Simulation summary

r2SCAN+rVV10 predicts that the reaction O-H* + Hf(MeCp)2Me(OMe) → O-Hf(MeCp)2(OMe)* + CH4 (Hf(MeCp)2Me(OMe) = methoxo(methyl)bis(methylcyclopentadienyl)hafnium) at a full inhibitor layer of ethanol (bound by EtOH + OH* → C2H5O* + H2O; 5.9 per nm²), less one molecule per cell, on amorphous HfO2 with 6.7 OH/nm² (1.19 nm² cell) (remark: a spectator ligand has slipped on or left its metal; one patch of a glass that a learned potential made) has a TS bond length of the reacting H–C pair of 1.48 angstrom, a TS bond length of the reacting Hf–O pair of 2.34 angstrom, a TS bond length of the reacting O–H pair of 1.12 angstrom and a TS bond length of the reacting Hf–C pair of 2.41 angstrom.